1. a free-standing (100) film of 8 cation layers cut from tetragonal (P42/nmc) Hf0.5Zr0.5O2, indexed on a 3.6 × 3.6 × 5.2 Å cell, Hf and Zr in alternate planes, 1×2 cell, bare: r2SCAN+rVV10 (remark: this method missed its lab check; the film left that phase as it relaxed, and what it became depends on the search) percent change in the distance between cation planes 1 and 2 with respect to the bulk (counting inward from each surface and averaging the two) -34.9 %, percent change in the distance between cation planes 2 and 3 with respect to the bulk (counting inward from each surface and averaging the two) 38.0 %, percent change in the distance between cation planes 3 and 4 with respect to the bulk (counting inward from each surface and averaging the two) -26.3 %, percent change in the distance between cation planes 4 and 5 with respect to the bulk (counting inward from each surface and averaging the two) 31.8 %